Computed values

half-Heusler LuNiBi | r²SCAN+rVV10 | cell volume per atom: 21 Å³ per atom
BaNi2Si2 in I4/mmm, (001) surface, no spin | PBE | surface energy γ: 0.8 J m-2
Ni3GaBi2 in R-3m | r2SCAN | shear modulus μ: 42 GPa | modulus of elasticity: 111 GPa
CaMgSn₂O₆ in #146 | r2SCAN | density: 5.50 g/cm³ | formation energy ΔEcp relative to the most competing phases: 47 meV atom⁻¹ | atomisation energy per atom: 5.10 eV atom⁻¹